DFT results

compound	case	functional	final-state (FS) bond length of the new H–N bond [Å]
clean TiN (100) facet	reaction EtOH → C2H5O* + H* (by C-H scission, with the H going to the surface's N; EtOH = ethanol), simulation cell cross-section 1.16 nm²	r²SCAN+rVV10	1.03